crystal & symmetry & case & method & specific surface energy [J/m²] \\
\hline
Cd5TeSe4 & R3m & (11-23) surface & r2SCAN+rVV10 & 0.5 \\
(001) ordered Mg$_{0.25}$Cd$_{0.75}$Te surface & Amm2 & - & r²SCAN & 0.4 \\
(100) RbTlS$_4$ surface & P1 & - & r2SCAN+rVV10 & 0.3 \\
Zn4SeS3 & P-43m & (331) surface & r²SCAN & 0.7 \\
(112) Hf$_2$In surface & I4/mcm & - & r²SCAN & 1.5 \\
(33-1) Mg$_3$Te$_2$Se surface & Cc & - & r²SCAN & 0.4 \\
(11-26) ordered Hf$_{0.375}$Zr$_{0.625}$N surface & R-3m & - & LDA & 2.6 \\
ZrRuSb & F-43m & (111) surface & PBEsol & 1.5 \\